Calculated properties

- tetragonal SrBr2F (I4/mmm): an independent-particle absorption spectrum (r²SCAN+rVV10, shifted to HSE06's gap) birefringence (λ = 589 nm) 0.325, n at 589 nm 1.74, calculated offset of the absorption edge above Eg 2.32 eV
- monoclinic Cu2ZrCl6 (Cm): an independent-particle absorption spectrum (r²SCAN+rVV10, shifted to HSE06's gap) birefringence (λ = 589 nm) 0.246, n at 589 nm 2.12, calculated offset of the absorption edge above Eg 0.15 eV
- trigonal InGa3SeS3 (P3m1), gap: own, wavelength: 589, thickness: 500: r²SCAN birefringence (λ = 589 nm) 0.069
- rhombohedral calcium nitride bromide (R-3m): an independent-particle absorption spectrum (r²SCAN, shifted to HSE06's gap) birefringence (λ = 589 nm) 0.030, n at 589 nm 2.18, calculated offset of the absorption edge above Eg 0.02 eV
- monoclinic SrSbO3 (P21/c): an independent-particle absorption spectrum (r²SCAN, shifted to HSE06's gap) birefringence (λ = 589 nm) 0.026, n at 589 nm 2.45, calculated offset of the absorption edge above Eg 0.86 eV
- triclinic silver dimolybdate (P-1): an independent-particle absorption spectrum (r²SCAN, shifted to HSE06's gap) birefringence (λ = 589 nm) 0.132, n at 589 nm 2.50, calculated offset of the absorption edge above Eg 0.10 eV
- orthorhombic MgTa2O3N2 (Cmcm): an independent-particle absorption spectrum (r²SCAN, shifted to HSE06's gap) birefringence (λ = 589 nm) 0.536, n at 589 nm 2.45, calculated offset of the absorption edge above Eg 0.19 eV
- chalcopyrite CaGeN2: an independent-particle absorption spectrum (r²SCAN, shifted to HSE06's gap) birefringence (λ = 589 nm) 0.080, n at 589 nm 2.28, calculated offset of the absorption edge above Eg 0.07 eV
- monoclinic Rb6Zn2O5 (C2/m): an independent-particle absorption spectrum (r²SCAN+rVV10, shifted to HSE06's gap) birefringence (λ = 589 nm) 0.106, n at 589 nm 1.80, calculated offset of the absorption edge above Eg 0.14 eV
- trigonal Cs2PdC2 (P-3m1): an independent-particle absorption spectrum (r²SCAN+rVV10, shifted to HSE06's gap) birefringence (λ = 589 nm) 0.976, n at 589 nm 2.52, calculated offset of the absorption edge above Eg 0.07 eV
- orthorhombic BeIn2F4 (Pnma): an independent-particle absorption spectrum (r²SCAN, shifted to HSE06's gap) birefringence (λ = 589 nm) 0.229, n at 589 nm 2.08, calculated offset of the absorption edge above Eg 0.32 eV
- double perovskite Ba2MgMoO6: an independent-particle absorption spectrum (r²SCAN+rVV10, shifted to HSE06's gap) birefringence (λ = 589 nm) 0.000, n at 589 nm 2.29, calculated offset of the absorption edge above Eg 0.32 eV
- orthorhombic LiAgTe2 (Pnma): an independent-particle absorption spectrum (r²SCAN+rVV10, shifted to HSE06's gap) birefringence (λ = 589 nm) 2.266, n at 589 nm 4.91, calculated offset of the absorption edge above Eg 0.20 eV
- Ba10Te8I9Cl3 (P4): an independent-particle absorption spectrum (r²SCAN+rVV10, shifted to HSE06's gap) birefringence (λ = 589 nm) 1.470, n at 589 nm 3.34, calculated offset of the absorption edge above Eg 0.04 eV
- chalcopyrite copper gallium telluride: an independent-particle absorption spectrum (r²SCAN+rVV10, shifted to HSE06's gap) birefringence (λ = 589 nm) 0.023, n at 589 nm 4.07, calculated offset of the absorption edge above Eg 0.07 eV; vs experiment: refractive index = 2.83 (at 2480 nm)
- InSn2F5 (P-1): an independent-particle absorption spectrum (r²SCAN, shifted to HSE06's gap) birefringence (λ = 589 nm) 0.162, n at 589 nm 1.98, calculated offset of the absorption edge above Eg 0.28 eV
- monoclinic KCuCO3 (P21/m): an independent-particle absorption spectrum (r²SCAN+rVV10, shifted to HSE06's gap) birefringence (λ = 589 nm) 0.297, n at 589 nm 1.84, calculated offset of the absorption edge above Eg 0.56 eV
- orthorhombic SrCaTi2O6 (Cmcm): an independent-particle absorption spectrum (r²SCAN, shifted to HSE06's gap) birefringence (λ = 589 nm) 0.028, n at 589 nm 2.32, calculated offset of the absorption edge above Eg 0.26 eV
- SbPO4 (P21/m): an independent-particle absorption spectrum (r²SCAN+rVV10, shifted to HSE06's gap) birefringence (λ = 589 nm) 0.119, n at 589 nm 1.89, calculated offset of the absorption edge above Eg 0.36 eV
- rhombohedral Sr2ZrTeO6 (R-3): an independent-particle absorption spectrum (r²SCAN, shifted to HSE06's gap) birefringence (λ = 589 nm) 0.013, n at 589 nm 2.38, calculated offset of the absorption edge above Eg 0.09 eV
- double perovskite LiSr2ReO6 (Fm-3m): an independent-particle absorption spectrum (r²SCAN, shifted to HSE06's gap) birefringence (λ = 589 nm) 0.000, n at 589 nm 2.36, calculated offset of the absorption edge above Eg 0.36 eV
- Sr2ZnMoO6 (I4/m): an independent-particle absorption spectrum (r²SCAN, shifted to HSE06's gap) birefringence (λ = 589 nm) 0.009, n at 589 nm 2.31, calculated offset of the absorption edge above Eg 0.14 eV
- monoclinic Ca2VN3 (C2/c): an independent-particle absorption spectrum (r²SCAN+rVV10, shifted to HSE06's gap) birefringence (λ = 589 nm) 0.099, n at 589 nm 2.72, calculated offset of the absorption edge above Eg 0.08 eV
- orthorhombic NaMg2TcN4 (Pmn21): an independent-particle absorption spectrum (r²SCAN, shifted to HSE06's gap) birefringence (λ = 589 nm) 0.038, n at 589 nm 2.53, calculated offset of the absorption edge above Eg 0.01 eV
- triclinic Hg8Sb3O4F15 (P1): an independent-particle absorption spectrum (r²SCAN, shifted to HSE06's gap) birefringence (λ = 589 nm) 0.515, n at 589 nm 1.90, calculated offset of the absorption edge above Eg 0.00 eV
- monoclinic Y3HgInCl12 (C2/m): an independent-particle absorption spectrum (r²SCAN+rVV10, shifted to HSE06's gap) birefringence (λ = 589 nm) 0.162, n at 589 nm 2.08, calculated offset of the absorption edge above Eg 0.27 eV
- ZnSb2O4 (P42/mbc): an independent-particle absorption spectrum (r²SCAN, shifted to HSE06's gap) birefringence (λ = 589 nm) 0.057, n at 589 nm 2.18, calculated offset of the absorption edge above Eg 0.13 eV
- Li2CaTeI2 (I4/mmm): an independent-particle absorption spectrum (r²SCAN+rVV10, shifted to HSE06's gap) birefringence (λ = 589 nm) 0.075, n at 589 nm 2.23, calculated offset of the absorption edge above Eg 0.02 eV
- rhombohedral Hg3ZrTe2Br6 (R-3m): an independent-particle absorption spectrum (r²SCAN+rVV10, shifted to HSE06's gap) birefringence (λ = 589 nm) 0.014, n at 589 nm 2.49, calculated offset of the absorption edge above Eg 0.12 eV
- monoclinic K2SnI4 (C2/m): an independent-particle absorption spectrum (r²SCAN+rVV10, shifted to HSE06's gap) birefringence (λ = 589 nm) 0.168, n at 589 nm 2.13, calculated offset of the absorption edge above Eg 0.02 eV
- monoclinic K3CuAu2As2 (C2/m): an independent-particle absorption spectrum (r²SCAN+rVV10, shifted to HSE06's gap) birefringence (λ = 589 nm) 1.129, n at 589 nm 3.71, calculated offset of the absorption edge above Eg 0.07 eV
- tetragonal CdSiSe3 (I-42d): an independent-particle absorption spectrum (r²SCAN, shifted to HSE06's gap) birefringence (λ = 589 nm) 0.060, n at 589 nm 2.61, calculated offset of the absorption edge above Eg 0.24 eV